DFT results

When chalcopyrite CuBSe2 (I-42d) (-3% biaxial strain in the (001) plane) is calculated with vdW-DF-cx, the volume is 16.2 A^3/atom.